TiIrSi2 (001) surface (No. 11), 6.0 Å thin film / GGA-PBEsol / surface energy σ: 2.2 J m-2
GeSb2Te4 (GST124) (No. 166), (10-11) slab, 3.7 Å thin film / GGA-PBEsol / surface energy σ: 0.4 J m-2
PtPdSi2 (010) surface (No. 26), 12.1 Å thin film / rev-vdW-DF2 (remark: doubtful: it includes the strain energy of another functional's geometry) / surface energy σ: 2.2 J m-2
MgZn2O3 (010) surface (No. 44), 4.8 Å thin film / MACE-MPA-0 (machine-learned potential) / surface energy σ: 1.0 J m-2
Li2AgAl (110) surface (No. 216), 4.4 Å thin film / GGA-PBE (remark: doubtful: it includes the strain energy of another functional's geometry) / surface energy σ: 0.8 J m-2
WC-type niobium mononitride (11-20) surface, 8.8 Å thin film / SevenNet-0 (machine-learned potential) / surface energy σ: 2.1 J m-2
YAuGe (11-20) surface (No. 186), 4.5 Å thin film / SCAN (remark: doubtful: it includes the strain energy of another functional's geometry) / surface energy σ: 1.4 J m-2
Y4CdAs4S (11-20) surface (No. 160), 6.8 Å thin film / DFT-LDA (remark: doubtful: it includes the strain energy of another functional's geometry) / surface energy σ: 0.8 J m-2
GdLaO3 (11-20) surface (No. 156), 5.7 Å thin film / GGA-PBEsol / surface energy σ: 1.2 J m-2
VSi2 (vanadium disilicide) (No. 70), (001) slab, 12.5 Å thin film / DFT-LDA / surface energy σ: 2.4 J m-2
NiSi (Pmmn), (100) surface, 5.9 Å film / GGA-PBEsol / surface energy σ: 1.8 J m-2
Bi3SbSe2Te4 (010) surface (No. 8), 4.3 Å thin film / GGA-PBEsol / surface energy σ: 0.3 J m-2